Calculated properties

Within TM, Au substituting for Hg in YHg3 (P63/mmc) (1 in 18) is found to have a density of states within about 0.4 eV of the Fermi level of 0.519 states/eV per atom. Within DFT-r2SCAN, a (100) film of WMo (about 8 Å thick, with Ta for the outermost Mo) is found to have a work function of 4.13 eV. Within PBEsol+DMFT, a neutral native bismuth interstitial in CsMnBiCl6 (P312) (27-atom supercell) is found to have a largest lasting moment of a d shell in the paramagnet of 4.853 μB and a largest instantaneous moment of a d shell of 4.867 μB. Within DFT (LDA), InGaS3 (Cc) is found to have an energy of formation of -0.68 eV per atom. Ga8P2As4BiSb (I-42m) was studied in DFT-r2SCAN, where its energy of formation equals -0.34 eV per atom. Within rev-vdW-DF2, a neutral vacancy on the phosphorus sublattice (5-fold site) in Ca2Ni4ZnP3 (P-4m2) (30-atom supercell) is found to have a density of states within about 0.4 eV of the Fermi level of 0.494 states/eV per atom. Within DFT-HSE06, a neutral N vacancy (site 1 of 4) in Hf5ZrN4O6 (Cm) (32-atom cell) is found to have a calculated widest gap near the Fermi level of 2.075 eV and a calculated gap between filled and empty levels of 0.000 eV. Within PBEsol+DMFT, antimony substituting for arsenic in Pt5NiAs (Pmmm) (1 in every 4 substituted) is found to have a largest lasting moment of a d shell in the paramagnet of 0.561 μB and a largest instantaneous moment of a d shell of 1.062 μB. Within HISS, the (110) surface of Sc4ZrCu5 (P4/mmm) (9.0 Å film) is found to have a density of states within about 0.2 eV of the Fermi level of 0.709 states/eV per atom. Within r2SCAN+rVV10, a neutral vacancy on the phosphorus sublattice (site 1 of 4) in PbP2O6 (P21/c) (72-atom supercell) is found to have a net spin moment of the cell of 1 μB and a largest spin moment on one atom of 0.385 μB. Germanium substituting for boron (next to 1 C) in B6C (R-3m) (1 in every 48 substituted) was studied in DFT-PBEsol, where its substitution energy equals 2.53 eV. Within DFT-r2SCAN, V11W2 (R-3m) is found to have a density of states within about 0.4 eV of the Fermi level of 0.870 states/eV per atom. A neutral vacancy on the nitrogen sublattice in NaTaN2 (I-42d) (32-atom supercell) was studied in DFT-PBEsol, where its net spin moment of the cell equals 1 μB and its largest spin moment on one atom equals 0.078 μB. Rb2PoBr6 (I4/m) was studied in DFT-HSE06, where its calculated widest gap near the Fermi level equals 3.425 eV and its calculated gap between filled and empty levels equals 3.425 eV. Within PBEsol+DMFT, Zr2TiVS8 (P2/m) (remark: doubtful: differences from other cells or methods may come from unequal k-meshes, smearings or other settings) is found to have a largest lasting moment of a d shell in the paramagnet of 1.059 μB and a largest instantaneous moment of a d shell of 1.925 μB. Within DFT-HSE06, a neutral gold-on-lanthanum antisite defect in LaCuAuGe2 (I-4m2) (25-atom supercell) is found to have a density of states within about 0.4 eV of the Fermi level of 0.260 states/eV per atom. Gallium substituting for aluminum in VMoMnFeAl (R3m) (1 in every 7 substituted) was studied in DFT-HSE06, where its density of states within about 0.4 eV of the Fermi level equals 0.364 states/eV per atom. Within DFT-r2SCAN, Sn substituting for Sb (site 2 of 3) in In6Ga2As5Sb3 (Cm) (1 in 6) is found to have a lattice constant a of 28.75 Å, a lattice constant b of 4.337 Å, a lattice constant c of 7.574 Å, a mean distance from the doped site to its 4 nearest neighbours of 2.680 Å and a change in volume per atom of -0.121 %. silver fluoride (P63/mmc) was studied in HSE12, where its calculated smallest direct gap equals 2.650 eV. Experimentally, AgF (Fm-3m) has a smallest direct gap of 4.63 eV (single crystal, direct transition at zone centre). Within DFT-r2SCAN, the (110) surface of BaNiSb (P213) (9.7 Å film) is found to have a surface energy of 0.65 J/m². Within DFT-PBEsol, Nb8ReWMo2 (C2/m) is found to have an energy of formation of -0.13 eV per atom. The (10-10) surface of MnCoGe (P63/mmc) (10.4 Å film) was studied in DFT-r2SCAN, where its density of states within about 0.2 eV of the Fermi level equals 0.502 states/eV per atom, its spin polarisation near the Fermi level equals 6.46 % and its largest spin moment on one atom equals 3.731 μB. Within DFT-HSE06, a neutral vacancy on the rhodium sublattice in RhCoAl2 (Fm-3m) (32-atom cell, chemical potentials of the pure elements) (remark: doubtful: it includes the strain energy of another functional's geometry) is found to have a defect formation energy of 2.86 eV. RhIn2 (P-62m) was studied in N12, where its calculated band gap equals 0.00 eV.